When K2 O6 Ta1 V1 (P4mm, tetragonal) is calculated with PET-OMat-S (machine-learned potential), the lowest optical phonon at the zone centre (negative if imaginary) is -279.2 cm⁻¹.